Calculated properties

HSE06 on r2SCAN geometries gives an O atom (bonded to 1 In and 3 Zn at 1.92 to 2.14 Å) in amorphous indium-zinc oxide (1:1 In:Zn) (non-defective cell, melt-quench realization 7) (remark: such values missed their lab check; a learned potential made the glass) an electric quadrupole coupling constant C_Q of the O-17 nucleus of 2.29 MHz.
ωB97M-V//ωB97X-D3(BJ) predicts that the gas-phase dissociation Zr(vinyl)(NMe2)3⁻ → Zr(NMe2)3 + C2H3⁻ (remark: not checked against measurements; the ion is at best metastable) has a ΔE of dissociation at 0 K of 2.78 eV.
r2SCAN+rVV10 predicts that a Si atom (in C4H10NSi; bonded to N, and to 3 Rh of the surface) of reacted SiH3(NEt2) (split into C4H10NSi (on Rh) and 3 × H (on Rh)) on bare Rh(111) surface (surface coverage 1.01 nm⁻²) (remark: other products may be lower) has a d(Si–N) of 1.69 Å, a min. Si-Rh bond length (to surface) of 2.27 Å, a longest Si–Rh bond length to the surface of 2.29 Å and a height along the surface normal, measured from the adsorbate-free slab's topmost heavy atom of 1.7 Å.
LAK with a full core hole on r2SCAN geometries gives an O atom (neighbours Ga at 1.89 Å (which has 5 O), Ga at 1.92 Å (5 O), In at 2.17 Å (5 O)) in amorphous phase of In-Ga-Zn-O with 2:1:2 cation stoichiometry (sample 6, generated by quenching, no defect introduced, smeared by 1 eV, energy axis anchored to the peak position measured for ZnO) (remark: not checked against measurements; a learned potential made the glass) a peak absorption cross section at the oxygen K edge (1st peak out of 3) of 1.00 Mb, a σ_peak (O K-edge, 2nd of 3 peaks) of 0.69 Mb and an absolute height of the 3rd of 3 oxygen K-edge absorption peaks of 0.45 Mb.
PBEsol (partly with r2SCAN force constants) + T-matrix and Boltzmann transport gives Fe on Si's site in 4H-SiC in P63mc (4H polytype, hexagonal (h) Si site, charge +2, 2 unpaired electrons, no free-carrier scattering, 1e20 defects/cm³) (remark: the same calculation in r2SCAN missed its lab check on dopants that give free carriers; the defect's scattering is probably a little low; leaves out scattering by the defect's spin or reorientation; from a small supercell, whose images affect the defect strongly; sensitive to a small gap between the defect's levels) an avg. phonon-defect scattering rate (ΔIFC only, f = 2 THz) of 0.14 ns⁻¹, an avg. phonon-defect scattering rate (ΔIFC only, f = 3 THz) of 0.67 ns⁻¹, an avg. phonon-defect scattering rate (ΔIFC only, f = 4 THz) of 2.0 ns⁻¹, an avg. phonon-defect scattering rate (ΔIFC only, f = 6 THz) of 9.3 ns⁻¹, an avg. phonon-defect scattering rate (ΔIFC only, f = 8 THz) of 49 ns⁻¹ and an avg. phonon-defect scattering rate (ΔIFC only, f = 12 THz) of 78 ns⁻¹.
RPBE//rev-vdW-DF2 gives the decomposition of surface-bound Ir(CH2CHCH2) to surface-bound Ir(CH2CHCH) and H on Si-terminated IrSi(011) (b < a < c) bearing an Si precoverage of 15.3 per nm² (simulation cell of 1.57 nm² in the surface plane) (remark: the surface itself rearranges; an adsorbed state may be short-lived; the layer is metastable) an ETS − EIS, with the adsorbed reactant as initial state of 2.45 eV.
HSE06 gives N on O's site next to interstitial H in cubic Y2O3 in Ia-3 (charge +1, spin 1/2, about C1 symmetry, nucleus: O with 4 Y at 2.17 to 2.35 Å, 4.6 Å from the atom with the most spin) (remark: this charge is never the stable one) an isotropic part of the ¹⁷O hyperfine tensor of -2.32 MHz, a ¹⁷O dipolar hyperfine coupling T (A∥ = a_iso + 2T) of -2.06 MHz, an eQV_zz/h at the ¹⁷O nucleus of -0.76 MHz, an EFG asymmetry parameter η of 0.71, a Voronoi atomic spin population ρ of 0.011 electrons and a local p-channel spin population (PAW-sphere projection) of 0.010 electrons.
r2SCAN predicts that the Al_Cu–W_Cu defect pair in copper in Fm-3m, No. 225 (supercell of 108 sites, pair distance 2.66 Å, ideal sites 2.53 Å apart, 4 shared host neighbours) has a change in relaxation volume upon pair formation of 0.4 Å^3, a maximum host-atom displacement of 0.07 Å, a Bader charge on Al of 1.78 e, a shortest Al-Cu interatomic distance of 2.48 Å, an Al off-site displacement of 0.08 Å and a Bader charge on W of 0.21 e.
HISS predicts that a Si dangling bond (backed by three N) with Sb in place of the Si near the interface of Si3N4 on the polar faces of Al0.25Ga0.75N (5.1 Å into the amorphous Si3N4 from interface 2, the N face, (000-1), of Al0.25Ga0.75N against Si3N4) (remark: one site in one model; a metastable level in HSE06; its depth differs with its charge; the same calculation in HSE06 missed its lab check) has an E(+1/0) − EV, with EV of Al0.25Ga0.75N of 1.67 eV.
ωB97M-V//r2SCAN+rVV10 predicts that the ligand transfer F* + BBr3 → Br* + BFBr2, which hands Br to a top La atom (originally bonded to 9 F) on (0001) LaF3 (lateral cell area of 1.33 nm²) (remark: r2SCAN+rVV10 missed its lab check on barriers; a lower path may exist) has an activation barrier relative to the adsorbed state of 0.71 eV, an apparent activation barrier relative to the separated reactants of -0.85 eV and a transition-state energy relative to the adsorbed products of 1.47 eV.
binary-encounter-Bethe (BEB) theory on G0W0 levels//ωB97X-D3(BJ) gives gaseous BH2(SMe) (name: (methanethiolato)borane) (remark: not checked against measurements) an energy of the electron-impact ionisation cross-section maximum of 66 eV.
r2SCAN gives a freestanding 1.28 nm (100) film of nickel monosilicide in Pnma, No. 62 (20-atomic-layer slab, both surfaces Si-terminated, unrelaxed spacing of 0.87 Å to the subsurface Ni layer, ordered F adlayer (5.4 atoms/nm²) on the top surface, T = 300 K, transport along [010]) (remark: not checked against measurements) a ballistic conductance per unit width of 8.92 G₀/nm, a ballistic conductance per unit area of 0.540 ×10¹⁵ S/m², a ratio of ballistic conductance per cross-sectional area to that of the bulk of 0.954, a conductivity relative to bulk at the same constant relaxation time of 0.573 and a ballistic conductance normalised by that of the bare film for the same transport direction of 1.05.
RPBE on rescaled r2SCAN geometries predicts that I trapped at a vacancy of Pt in PtAl2 in Fm-3m (I next to 8 Al, including the vacancy's formation, I taken from HI with release of H2, removed Pt referred to the pure element) (remark: not checked against measurements) has a heat of solution without zero-point correction of 3.53 eV and a ΔE_sol (with r2SCAN ZPE correction) of 3.55 eV.
ωB97M-V/C-PCM//B3LYP-D4 gives aqueous-phase scission of the germanium–oxygen bond in Ge(OGeH3)2(OH)-OGeH3 (a molecular model for GeO2) by HCl (associative reaction path, 1 M etchant as a preformed complex, 3 added explicit waters) (remark: this method missed its lab check) a Gibbs energy of activation at 25 °C taken as the largest increase from the reactants or any preceding minimum of 18.1 kJ mol⁻¹ and a log10 of the per-bond transition state theory rate in s⁻¹ at 25 °C with 1 M preformed etchant complex of 9.6.
rev-vdW-DF2 predicts that a single C adatom on monolayer 1T-ZrS2 (remark: the same calculation in r2SCAN+rVV10 missed its lab check on barriers; the adatom is metastable, as it's lower once it enters or rearranges the surface; it may sink or react before it hops) has an Ed (hopping, easiest direction) of 1.321 eV.
transition-state theory on RPBE//r2SCAN+rVV10 gives the etch step (*Ge)(*Si)(*SiH)GeF + HF(g) → (*Si)(*SiH)GeF2 + *GeH (HF breaking the Ge-Ge back bond) on dimerized Si0.5Ge0.5(100)-(2×1) with all dimer atoms singly capped by hydrogen (Ge centre, starting bond lengths Ge–F 1.77 Å, Ge–Si 2.40 Å, Ge–Si 2.47 Å, Ge–Ge 2.44 Å, 2.44 Å bond cleaved, surface area per cell 1.22 nm²) (remark: r2SCAN+rVV10 missed its lab check on barriers; one random arrangement of the alloy) a log₁₀[r(1 Torr, 25 °C)/s⁻¹] for reaction from the gas phase (r per free site) of -22.6, a log₁₀[r(1 Torr, 250 °C)/s⁻¹] for reaction from the gas phase (r per free site) of -11.7, a log₁₀[r(1 Torr, 600 °C)/s⁻¹] for reaction from the gas phase (r per free site) of -5.9 and a log10 of the forward rate constant (s⁻¹) at 25 °C, starting from the adsorbed reactant of -15.6.
G0W0@ωB97X-D3(BJ)//ωB97X-D3(BJ) predicts that gaseous GaBr3(C2H4) (name: tribromo(ethylene)gallium) (remark: not checked against measurements) has an ionization energy of occupied level 2, counted from the highest, degenerate levels grouped of 10.7 eV, an ionization energy of occupied level 3, counted from the highest, degenerate levels grouped of 10.8 eV, an ionization energy of occupied level 4, counted from the highest, degenerate levels grouped of 12.3 eV, an ionization energy of occupied level 5, counted from the highest, degenerate levels grouped of 12.6 eV, an ionization energy of occupied level 6, counted from the highest, degenerate levels grouped of 14.5 eV and an ionization energy of occupied level 7, counted from the highest, degenerate levels grouped of 15.4 eV.
PBEsol gives randomly distributed substitutional Ga on Mo sites in molybdenum in Im-3m, No. 229 (concentration of 12.0 per 100 host sites) a typical nearest-neighbour Ga–Ga separation of 2.97 Å, a typical dNN(Ga→Mo) of 2.69 Å and a typical nearest-neighbour Mo–Mo separation of 2.65 Å.
rev-vdW-DF2 predicts that the band of the O-H stretch of OH bonded to Hf (3 modes per cell) at the reacting site before the step O-H* + O-Hf(OH)3* → (O)2Hf(OH)2* + H2O (earlier: HfCl4 binds at O-H and loses Cl as HCl, then H2O replaces the grafted group's Cl with OH, releasing HCl (three times)) on hydroxyl-covered (0001) face of alpha-Al2O3 with 15.3 bridged OH groups/nm² (lateral cell size 1.4 nm²) (remark: such values missed their lab check in r2SCAN+rVV10) has an intensity-weighted band center in the harmonic approximation of 3730 cm^-1.
HSE06 predicts that O vacancy in the vicinity of the a-SiO2/a-La2O3 interface (2.2 Å deep in the a-La2O3 layer measured from interface 2, bonded to 4 La) (remark: one site in one model; the glass itself may hold the carrier; a nearby site is lower; a lower state of another sort isn't counted; this method missed its lab check; includes rebonding) has a charge transition level above the a-La2O3 VBM for +1 → 0, at the fixed geometry of the initial charge state of 4.76 eV, an E_relax after vertical transition (+1 → 0) of 0.83 eV, a charge transition level above the a-La2O3 VBM for 0 → +1, at the fixed geometry of the initial charge state of 3.06 eV, an E_relax after vertical transition (0 → +1) of 0.88 eV and a mass-weighted displacement ΔQ between charge states +1 and 0 of 11.0 amu^½ Å.
rev-vdW-DF2 on r2SCAN+rVV10 geometries gives the reaction Si-O + H2S → Si-SH + H-O of one molecule with one Si-O bond in organosilicate glass (SiCOH) in porous form (methyl:Si = 2:3, cell formula Si27C18O45H54) (one site picked for a low-lying TS, d(Si–O) = 1.63 Å, ∠Si–O–Si = 144°, attacked Si bound to 3 O + 1 C, leaving O to 2 Si) (remark: not checked against measurements; the glass is a bond-switching model) an energy of the pre-reaction complex relative to the gas-phase molecule and the bare glass of -0.22 eV.
DD-r2SCAN gives In on Ga's site next to a vacancy of Ga in wurtzite GaN in P63mc (net spin 3 μB at charge 0 and 2 μB at charge -1) (remark: the spin is unsure; other motions may carry the capture; the carrier moves to other atoms on the way, and a lower barrier may exist; such barriers missed their lab check, and real ones can be far lower) a ΔEb for h⁺ capture (Marcus), initial charge state -1 of 0.48 eV.
PW6B95-D3(BJ)//ωB97X-D3(BJ) predicts that gaseous Rh(GeH2Cl)Cl2 has a singlet–triplet energy difference (singlet minus triplet) of 2.3 kJ mol⁻¹.
optB88-vdW on rev-vdW-DF2 geometries gives an ordered monolayer of the thiol C4H10S (R-SH → RS* + H*, R = butyl, H* on a surface anion) on bare monoclinic ZrO2(001) substrate (remark: not checked against measurements; the surface may rebuild to a lower form; a small difference, which magnifies errors) a grafting energy per additional molecule between grafting densities of 2.48 and 3.73 nm⁻² (negative = favourable) of -1.5 eV.
r2SCAN+rVV10 predicts that a C atom (bonded to 2 H and 2 C) of intact adsorbed (3-aminopropyl)triethoxysilane on dried amorphous SiO2 surface with strained, exposed Si and a free OH density of 1.4 nm⁻² (surface coverage 0.69 nm⁻²) (remark: one small patch, and a learned potential made the glass; the surface is metastable, as it has a lower form) has a d(C–H) of 1.09 Å, a C–C bond length of 1.53 Å and a height along the surface normal, measured from the adsorbate-free slab's topmost heavy atom of 0.4 Å.
r2SCAN predicts that polar Pca2₁ ZrO2 containing Ca on 6.25% of cation sites together with compensating O-site vacancies on 3.12% of O sites ((001) film, equibiaxial strain 0%, one SQS realization (Zr30Ca2O62), lowest unconstrained path found for polarization switching in 32 f.u.) (remark: not checked against measurements; the polar phase is strongly distorted) has a switching barrier Eb of 57.3 meV per formula unit.
PBEsol gives interstitial N at the (112)[1-10] symmetric tilt grain boundary in θ-CuAl2 (one solute atom per 0.83 nm²) (remark: not checked against measurements; it's nearly two separate defects in one place; on the faces it's nearly two separate defects; the fracture surfaces are metastable; may depend strongly on the coverage) a Rice-Wang change in work of separation per solute atom, solute at its most stable site on either fracture surface (negative if embrittling) of -0.02 eV.
PBEsol gives strontium fluoride in Fm-3m, No. 225 (fluorite structure, uniaxial tension along [100], all other stress components relaxed) (remark: past the first instability in r2SCAN) a true stress σ at a tensile strain of 47.5% of 34.0 GPa, a true stress σ at a tensile strain of 50% of 34.1 GPa, a true stress σ at a tensile strain of 52.5% of 34.0 GPa, a true stress σ at a tensile strain of 55% of 33.8 GPa and a true stress σ at a tensile strain of 57.5% of 33.3 GPa.
PW6B95-D3(BJ)//ωB97X-D3(BJ) gives the bimolecular gas-phase exchange Ta(CH3O)5 + AlCl3 → Ta(CH3O)4Cl + Al(CH3O)Cl2 (remark: not checked against measurements) a H(products) − H(reactants) at 298 K of -18.4 kJ mol⁻¹.
HISS gives O2 as a molecular interstitial in an amorphous oxide with cation composition In:Ga = 1:5 (void-adjacent site where it sits as triplet O2 in charge state 0, neither O bonded to a metal) (remark: a learned potential made the glass; not checked against measurements, and a related check on crystals missed; one site in one model) an effective correlation energy U of -0.27 eV.
RPBE//r2SCAN+rVV10 predicts that initially bare rutile-phase GeO2(110) with O replaced by Cl (2 Cl per O) at an areal density of 2.8 O nm⁻² (lateral cell area of 1.07 nm²) (remark: sensitive to the slab's thickness) has a change in the vacuum level from the unmodified surface, with potentials aligned deep in the slab of 0.10 eV.
HSE06 on r2SCAN geometries gives an In atom (bonded to 6 O; 2.66 Å from the defect) at interstitial H (charge +1; as a hydroxyl; nearest metals Ga at 2.6 Å, In at 2.7 Å, In at 2.7 Å, Zn at 3.2 Å and Ga at 3.2 Å) in amorphous In-Ga-Zn oxide (In:Ga:Zn = 2:3:1) (remark: such values missed their lab check, which had only other elements; a learned potential made the glass; includes a lasting rearrangement of the glass) a nuclear quadrupole interaction constant C_Q(¹¹⁵In) of 125 MHz.